[PBE] BaSr2Sn3O9 (space group #164) (remark: doubtful: the cell and its end members may not have kept one structure): enthalpy of mixing ΔH_mix from the Pm-3m end members BaSnO3 and SrSnO3 = 1.069 meV/atom
[PBEsol] ordered Ba0.75Sr0.25SnO3 (space group #229): enthalpy of mixing ΔH_mix from the Pm-3m end members BaSnO3 and SrSnO3 = 0.960 meV/atom